Simulation summary

the reaction MoH2Cp2* + O* → MoH2(cyclo[CCHCHCHCH])(Cp)* + OH* on Mo(110) precovered with 11.4 O per nm² (lateral cell area: 1.75 nm²) was studied in r2SCAN+rVV10//rev-vdW-DF2 (remark: the same calculation in rev-vdW-DF2 missed its lab check on clean surfaces' barriers; an adsorbate's ring lies on the surface, and has nearly left its metal; the layer rearranges into a lower form than its reference; the layer has a lower arrangement that the search missed; the barrier may be far too high, as the path may not begin at the reactant's lowest pose; the layer rearranges into a higher form than its reference, and a lower one may exist), where its activation barrier with respect to the separately adsorbed reactants equals 1.81 eV.
Within rev-vdW-DF2, the reaction Rh(acac)(cod)* + O* → Rh(acac)* + cyclo[CH(O)CH2CH2CHCHCH2CH2CH]* on Rh(100) (acac: acetylacetonate, cod: 1,5-cyclooctadiene) (remark: this method missed its lab check; close to its periodic image, so may depend on the cell's size; only an estimate, as no saddle converged) is found to have an activation barrier with respect to the separately adsorbed reactants of 2.26 eV.
Within rev-vdW-DF2, the reaction Ru(dmbd)(CO)3* + O* → Ru(CO)3* + CH3C(CH2)C(CH3)CH2O* on Ru(10-15) precovered with 5.9 O per nm² (1.69 nm² cell, dmbd: 2,3-dimethylbutadiene) (remark: this method missed its lab check on clean surfaces' barriers; the layer rearranges into a higher form than its reference, and a lower one may exist; the search may have missed a lower arrangement of the layer; only an estimate, as no saddle converged) is found to have an activation barrier with respect to the separately adsorbed reactants of 2.14 eV.
(chd)Ir* + O* -> (cyclo[CH2CHCHCHCHCH])Ir* + OH* on iridium(100) (chd: 1,3-cyclohexadiene) was studied in rev-vdW-DF2 (remark: this method missed its lab check), where its activation barrier with respect to the separately adsorbed reactants equals 0.85 eV.